DFT results

formula & space group & case & method & average outward displacement of the defect's nearest neighbors [Å] & largest displacement of a host atom [Å] \\
\hline
intermetallic HfTiGa4 & I-4m2 & neutral antisite Ga on the Ti sublattice, 24-atom supercell & PBE & 0.007 & 0.119 \\
ScBiO2S & P-6m2 & neutral Sc-on-Bi antisite, 30-atom cell & r2SCAN & -0.128 & 0.169 \\
cubic ReO3 & Pm-3m & neutral Re vacancy, 32-atom cell & PBEsol & 0.100 & 0.100 \\
Al1 C1 Si1 Ta1 & R3m & neutral Si vacancy, 28-atom supercell & r2SCAN & -0.033 & 0.217 \\
CaF2-type CoSi2 & - & neutral antisite Si on the Co sublattice, 24-atom supercell & PBEsol & 0.144 & 0.144 \\
gallium aluminum phosphide Ga3AlP4 & Pmm2 & neutral Al vacancy, 32-atom supercell & PBEsol & -0.148 & 0.159 \\
ZnS & Cm & neutral S vacancy (site 5 of 5), 30-atom cell & PBEsol & -0.262 & 0.520 \\
LiNbO3-type MgSiO3 & - & neutral Mg vacancy, 40-atom supercell & r2SCAN & 0.090 & 0.166 \\
Fe1 O3 Sb1 & R3c & neutral Fe vacancy, 30-atom supercell & PBEsol & 0.284 & 0.687 \\
Ga1 In3 S1 Se3 & P3m1 & neutral Se vacancy (site 2 of 3), 32-atom supercell & PBE+D3(BJ) & -0.112 & 0.112 \\
HfSeTe & P3m1 & neutral Se-on-Te antisite, 27-atom cell & r2SCAN+D3(BJ) & -0.030 & 0.038 \\
Ge6 Si1 Sn3 & Cm & neutral Sn vacancy (site 2 of 3), 30-atom supercell & PBE & -0.475 & 0.497 \\
molybdenum phosphide MoP & P3m1 & neutral P vacancy, 36-atom supercell & PBE & 0.013 & 0.054 \\
nevskite (BiSe) & P-3m1 & neutral Se vacancy (site 1 of 3), 36-atom supercell & PBE+D3(BJ) & -0.253 & 0.254 \\
intermetallic TiAl3 & Cmmm & neutral Al vacancy (next to 10 Al and 2 Ti), 36-atom supercell & r2SCAN & -0.031 & 0.149 \\
yttrium cerium hydride Y2CeH9 & P-3m1 & neutral Y vacancy, 36-atom supercell & PBEsol & 0.085 & 0.306 \\
InGaAl2P4 & P3m1 & neutral P vacancy (next to 3 Al and 1 Ga), 32-atom cell & PBEsol & -0.126 & 0.456 \\
hafnium zirconium tin oxide Hf2ZrSnO8 & Pmmm & neutral Hf vacancy (site 2 of 2), 24-atom supercell & PBEsol & 0.164 & 0.464 \\
Ge1 Mo1 Si3 W1 & Amm2 & neutral Ge vacancy, 36-atom supercell & PBE & -0.067 & 0.203 \\
lithium tantalum niobium oxide Li2TaNbO6 & R3 & neutral Nb vacancy, 40-atom supercell & PBE & 0.282 & 0.798 \\
Pd6ZnPb & P4/mmm & neutral Zn-on-Pd antisite (site 2 of 2), 32-atom cell & r2SCAN & -0.023 & 0.093 \\
potassium rubidium sulfide K5RbS6 & Amm2 & neutral S vacancy (site 1 of 2), 36-atom supercell & PBE & -0.577 & 0.578 \\
scandium indium nitride ScInN2 & Pmmn & neutral In vacancy, 32-atom supercell & r2SCAN & 0.101 & 0.114 \\
LiMnAs & P4/nmm & neutral Li-on-As antisite, 24-atom cell & PBEsol & 0.087 & 0.239 \\